Simulation summary

Cd1 N1 P1 Pu1 (space group No. 166) by r2SCAN → principal EFG component Vzz at the Cd site 10.4 ×10²¹ V/m², asymmetry parameter of the electric field gradient at Cd 0.00, principal EFG component Vzz at the P site 3.07 ×10²¹ V/m², asymmetry parameter of the electric field gradient at P 0.00, principal EFG component Vzz at the N site -2.81 ×10²¹ V/m², asymmetry parameter of the electric field gradient at N 0.00
Rh6In2Sn3B2 (rhodium indium tin boride) (space group No. 189) by r2SCAN → principal EFG component Vzz at the Sn site -15.8 ×10²¹ V/m², asymmetry parameter of the electric field gradient at Sn 0.83
Cd2 O1 S1 (space group No. 36) by r2SCAN → principal EFG component Vzz at the O site -1.09 ×10²¹ V/m², asymmetry parameter of the electric field gradient at O 0.16, abs(CQ) for O 0.678 MHz, O NQR frequency ν_NQR (highest line) 0.202 MHz, principal EFG component Vzz at the S site 3.14 ×10²¹ V/m², asymmetry parameter of the electric field gradient at S 0.41
Ti3SeBr4Cl3 (space group P3) by r²SCAN+U+rVV10 → principal EFG component Vzz at the Cl site -7.78 ×10²¹ V/m², asymmetry parameter of the electric field gradient at Cl 0.64, abs(CQ) for Cl 15.4 MHz, Cl NQR frequency ν_NQR (highest line) 8.19 MHz
BaGa2H2 (barium gallium hydride) (space group No. 164) by r2SCAN → principal EFG component Vzz at the Ba site 4.74 ×10²¹ V/m², asymmetry parameter of the electric field gradient at Ba 0.00, abs(CQ) for Ba 27.1 MHz, Ba NQR frequency ν_NQR (highest line) 13.5 MHz, principal EFG component Vzz at the Ga site 2.69 ×10²¹ V/m², asymmetry parameter of the electric field gradient at Ga 0.00
VGa intermetallic (space group No. 11) by r2SCAN → principal EFG component Vzz at the V site 2.77 ×10²¹ V/m², asymmetry parameter of the electric field gradient at V 0.49, abs(CQ) for V 3.48 MHz, V NQR frequency ν_NQR (highest line) 0.728 MHz, principal EFG component Vzz at the Ga site -4.18 ×10²¹ V/m², asymmetry parameter of the electric field gradient at Ga 0.94
CaAg2CoF6 (calcium silver cobalt fluoride) (space group No. 14) by r²SCAN+U → principal EFG component Vzz at the Co site 9.54 ×10²¹ V/m², asymmetry parameter of the electric field gradient at Co 0.10, abs(CQ) for Co 96.9 MHz, Co NQR frequency ν_NQR (highest line) 20.7 MHz
BaMg6Bi4 intermetallic (space group No. 139) by r²SCAN+rVV10 → principal EFG component Vzz at the Ba site 0.54 ×10²¹ V/m², asymmetry parameter of the electric field gradient at Ba 0.00, abs(CQ) for Ba 3.05 MHz, Ba NQR frequency ν_NQR (highest line) 1.53 MHz
Y3Cu4Sn2Si2 (yttrium copper tin silicide) (space group No. 71) by r2SCAN → principal EFG component Vzz at the Si site 1.80 ×10²¹ V/m², asymmetry parameter of the electric field gradient at Si 0.11
Ca2CrZrO6 (calcium chromium zirconium oxide) (space group No. 14) by r²SCAN+U → principal EFG component Vzz at the Ca site -2.06 ×10²¹ V/m², asymmetry parameter of the electric field gradient at Ca 0.26, abs(CQ) for Ca 2.03 MHz, Ca NQR frequency ν_NQR (highest line) 0.432 MHz, principal EFG component Vzz at the Cr site -8.65 ×10²¹ V/m², asymmetry parameter of the electric field gradient at Cr 0.05
NiRhSn2 (space group Pnnm) by r2SCAN → principal EFG component Vzz at the Ni site -4.83 ×10²¹ V/m², asymmetry parameter of the electric field gradient at Ni 0.09, abs(CQ) for Ni 18.9 MHz, Ni NQR frequency ν_NQR (highest line) 9.48 MHz, principal EFG component Vzz at the Rh site -7.98 ×10²¹ V/m², asymmetry parameter of the electric field gradient at Rh 0.49
Ca8Cu2In intermetallic (space group No. 12) by r2SCAN → principal EFG component Vzz at the Cu site -0.97 ×10²¹ V/m², asymmetry parameter of the electric field gradient at Cu 0.19, abs(CQ) for Cu 5.18 MHz, Cu NQR frequency ν_NQR (highest line) 2.61 MHz, principal EFG component Vzz at the In site -0.36 ×10²¹ V/m², asymmetry parameter of the electric field gradient at In 0.83
La2Rh3Si (lanthanum rhodium silicide) (space group No. 166) by r2SCAN → principal EFG component Vzz at the La site 12.0 ×10²¹ V/m², asymmetry parameter of the electric field gradient at La 0.00, abs(CQ) for La 59.9 MHz, La NQR frequency ν_NQR (highest line) 12.8 MHz, principal EFG component Vzz at the Rh site 11.0 ×10²¹ V/m², asymmetry parameter of the electric field gradient at Rh 0.55
LuCl3 (lutetium chloride) (space group No. 12) by r²SCAN+rVV10 → principal EFG component Vzz at the Lu site 2.51 ×10²¹ V/m², asymmetry parameter of the electric field gradient at Lu 0.21, abs(CQ) for Lu 212 MHz, Lu NQR frequency ν_NQR (highest line) 45.2 MHz
Ba2Rh3IrO12 (barium rhodium iridium oxide) (space group No. 160) by r2SCAN → principal EFG component Vzz at the Rh site -10.6 ×10²¹ V/m², asymmetry parameter of the electric field gradient at Rh 0.43
Y2Ni4Al3 intermetallic (space group No. 64) by r2SCAN → principal EFG component Vzz at the Y site 3.69 ×10²¹ V/m², asymmetry parameter of the electric field gradient at Y 0.64
Ba2Ga3Sn (space group Pmm2) by r2SCAN → principal EFG component Vzz at the Sn site -7.00 ×10²¹ V/m², asymmetry parameter of the electric field gradient at Sn 0.16
BaMg4In2 intermetallic (space group No. 166) by r2SCAN → principal EFG component Vzz at the Ba site -1.98 ×10²¹ V/m², asymmetry parameter of the electric field gradient at Ba 0.00, abs(CQ) for Ba 11.3 MHz, Ba NQR frequency ν_NQR (highest line) 5.66 MHz, principal EFG component Vzz at the In site 1.64 ×10²¹ V/m², asymmetry parameter of the electric field gradient at In 0.00
F1 H1 I1 K1 (space group No. 8) by r²SCAN+rVV10 → principal EFG component Vzz at the K site 0.82 ×10²¹ V/m², asymmetry parameter of the electric field gradient at K 0.74, abs(CQ) for K 1.19 MHz, K NQR frequency ν_NQR (highest line) 0.648 MHz, principal EFG component Vzz at the H site 3.13 ×10²¹ V/m², asymmetry parameter of the electric field gradient at H 0.03
La6FeNiIn2 intermetallic (space group No. 107) by r2SCAN → principal EFG component Vzz at the In site -1.03 ×10²¹ V/m², asymmetry parameter of the electric field gradient at In 0.90, abs(CQ) for In 19.3 MHz, In NQR frequency ν_NQR (highest line) 2.99 MHz
La6RhCl11 (space group C2/m) by r²SCAN+rVV10 → principal EFG component Vzz at the Rh site 41.4 ×10²¹ V/m², asymmetry parameter of the electric field gradient at Rh 0.09
SrScIn2 intermetallic (space group No. 123) by r2SCAN → principal EFG component Vzz at the Sr site -3.43 ×10²¹ V/m², asymmetry parameter of the electric field gradient at Sr 0.00, abs(CQ) for Sr 25.3 MHz, Sr NQR frequency ν_NQR (highest line) 4.21 MHz, principal EFG component Vzz at the Sc site 2.21 ×10²¹ V/m², asymmetry parameter of the electric field gradient at Sc 0.00
Mg4Ag2In3 intermetallic (space group No. 2) by r2SCAN → principal EFG component Vzz at the Ag site 0.66 ×10²¹ V/m², asymmetry parameter of the electric field gradient at Ag 0.85
La2Pt3AuSb4 (lanthanum platinum gold antimonide) (space group No. 115) by r2SCAN → principal EFG component Vzz at the La site 1.59 ×10²¹ V/m², asymmetry parameter of the electric field gradient at La 0.18, abs(CQ) for La 7.91 MHz, La NQR frequency ν_NQR (highest line) 1.69 MHz